Calculated properties

r2SCAN+rVV10 run on free-standing pristine monolayer h-BN finished: in-plane lattice constant = 2.498 Å